Computed values

H-free amorphous silicon oxycarbide with 9 at.% C (Si42C10O64 model), one CO molecule, at one cell's bottleneck, in a ring of 6 Si, 1 C and 5 O atoms, centred 1.78 Å from the nearest atom of the undisturbed glass, closest contact C to O 2.30 Å by PBE0-D3(BJ) on r²SCAN+rVV10 geometries (remark: not checked against measurements; the glass is a bond-switching model; for the intact gas, which may also react with the glass) -> overall permeation barrier along the optimal minimum-energy path (MEP) through the glass, referenced to the isolated gas species 2.56 eV, bottleneck energy of the easiest diffusion path through the glass, relative to the most stable site 2.93 eV
an adlayer of atomic Br on Rh(111), 1.01 nm² cell by rev-vdW-DF2 -> eΦ at an adsorbate coverage of 8.9 per nm² 5.47 eV, adsorbate Bader charge, averaged over the adlayer, at 8.9 adsorbates/nm² -0.23 e, eΦ at an adsorbate coverage of 10.9 per nm² 5.29 eV, adsorbate Bader charge, averaged over the adlayer, at 10.9 adsorbates/nm² -0.18 e, eΦ at an adsorbate coverage of 11.9 per nm² 5.22 eV, adsorbate Bader charge, averaged over the adlayer, at 11.9 adsorbates/nm² -0.17 e